r2SCAN meta-GGA run on Sc₂InO (space group R-3m, #166), under 3 GPa finished: lattice constant a = 3.254 Å, lattice constant c = 21.48 Å, density = 5.583 g/cm³, mean distance to the nearest neighbour = 2.428 Å, shortest distance from Sc to its first shell of neighbours = 2.224 Å, longest distance from Sc to its first shell of neighbours = 2.224 Å
r2SCAN meta-GGA run on Zn₃N₂ (space group Fmmm, #69), under uniaxial strain of -1.2% in the [001] direction finished: lattice constant a = 4.378 Å, lattice constant b = 4.391 Å, lattice constant c = 12.07 Å, density = 6.416 g/cm³, mean distance to the nearest neighbour = 1.942 Å, shortest distance from Zn to its first shell of neighbours = 1.828 Å; vs observed: unstrained Zn3N2 (cubic, Ia-3): density 6.4 g/cm³ (X-ray)